Simulation summary

crystal & space group & theory & result \\
\hline
Zr$_{2}$Rh$_{3}$Ir$_{3}$ & Pmmm & r2SCAN & DOS at the Fermi level (SOC included) 0.69 per eV per atom; E$_{coh}$ with spin-orbit coupling 6.53 eV/atom \\
HfTiCo2Ir2Zn2 & P-4m2 & r2SCAN & DOS at the Fermi level (SOC included) 0.30 per eV per atom; E$_{coh}$ with spin-orbit coupling 4.99 eV/atom \\
Y$_{6}$Sb$_{5}$Te & C2/m & r²SCAN+rVV10 & DOS at the Fermi level (SOC included) 0.19 per eV per atom \\
MnIr$_{2}$Pt & P4/mmm & r2SCAN & DOS at the Fermi level (SOC included) 0.73 per eV per atom; E$_{coh}$ with spin-orbit coupling 5.57 eV/atom \\
LaPtAuAl2 & P4/nmm & r2SCAN & DOS at the Fermi level (SOC included) 0.60 per eV per atom \\
MnPd14Bi & P4/mmm & r2SCAN & DOS at the Fermi level (SOC included) 1.05 per eV per atom \\
La2Pt4Al5 & Fmmm & r2SCAN & DOS at the Fermi level (SOC included) 0.35 per eV per atom; E$_{coh}$ with spin-orbit coupling 5.27 eV/atom \\
CrFe4Ir & F-43m & r2SCAN & DOS at the Fermi level (SOC included) 0.47 per eV per atom; E$_{coh}$ with spin-orbit coupling 4.72 eV/atom \\
TbCu4Au & F-43m & r2SCAN & DOS at the Fermi level (SOC included) 0.50 per eV per atom \\
Ba4PbTeBr2 & P2/m & r²SCAN+rVV10 & DOS at the Fermi level (SOC included) 0.28 per eV per atom \\
GaHf4Se8 & R-3m & r²SCAN+rVV10 & DOS at the Fermi level (SOC included) 0.31 per eV per atom \\
LaRhAuSi2 & I-4m2 & r2SCAN & DOS at the Fermi level (SOC included) 0.64 per eV per atom \\
Co$_{5}$IrAl$_{6}$ & Cmmm & r2SCAN & DOS at the Fermi level (SOC included) 0.17 per eV per atom; E$_{coh}$ with spin-orbit coupling 4.87 eV/atom \\
AgSc$_{2}$InTe$_{4}$ & Cmcm & r²SCAN+rVV10 & DOS at the Fermi level (SOC included) 0.03 per eV per atom \\
In2Au4MgLa & R-3m, no. 166 & r2SCAN & DOS at the Fermi level (SOC included) 0.37 per eV per atom \\
Ca$_{3}$Ir$_{4}$Si$_{4}$ & Immm & r2SCAN & DOS at the Fermi level (SOC included) 0.36 per eV per atom; E$_{coh}$ with spin-orbit coupling 5.46 eV/atom \\
PtCuAg & P3m1 & r2SCAN & DOS at the Fermi level (SOC included) 0.36 per eV per atom \\
YV6Sn6 & P6/mmm & r2SCAN & DOS at the Fermi level (SOC included) 0.31 per eV per atom \\
CaMg2Pt2 & P4/mbm & r2SCAN & DOS at the Fermi level (SOC included) 0.35 per eV per atom; E$_{coh}$ with spin-orbit coupling 3.94 eV/atom \\
TiNb5Pt2 & P-4m2 & r2SCAN & DOS at the Fermi level (SOC included) 0.80 per eV per atom; E$_{coh}$ with spin-orbit coupling 6.37 eV/atom \\
Pt$_{3}$Cd & Pm-3m & r2SCAN & DOS at the Fermi level (SOC included) 0.88 per eV per atom \\
RhTi$_{2}$Te$_{4}$ & C2/m & r2SCAN & DOS at the Fermi level (SOC included) 0.47 per eV per atom \\
VFe4Sn & F-43m & r2SCAN & DOS at the Fermi level (SOC included) 0.52 per eV per atom \\
Y$_{6}$C$_{2}$TeS$_{3}$ & C2/m & r2SCAN & DOS at the Fermi level (SOC included) 0.30 per eV per atom \\
CsHg$_{2}$MnI$_{8}$ & P-1 & r²SCAN+U+rVV10 & DOS at the Fermi level (SOC included) 0.53 per eV per atom \\
Ba$_{4}$IrAg & C2/c & r2SCAN & DOS at the Fermi level (SOC included) 0.41 per eV per atom \\
TaV$_{2}$Mo$_{3}$ & P4/mmm & r2SCAN & DOS at the Fermi level (SOC included) 0.65 per eV per atom \\
La$_{8}$GaBi$_{5}$ & I-4 & r²SCAN+rVV10 & DOS at the Fermi level (SOC included) 0.69 per eV per atom \\
La$_{4}$Cu$_{5}$Sb$_{8}$ & P4mm & r2SCAN & DOS at the Fermi level (SOC included) 0.20 per eV per atom \\
Sr$_{2}$RhAu & Amm2 & r2SCAN & DOS at the Fermi level (SOC included) 0.25 per eV per atom \\
Ni$_{2}$HfTe$_{3}$ & P2$_{1}$/m & r²SCAN+rVV10 & DOS at the Fermi level (SOC included) 0.65 per eV per atom \\
Ba$_{2}$AuSn$_{3}$ & Fmmm & r2SCAN & DOS at the Fermi level (SOC included) 0.22 per eV per atom \\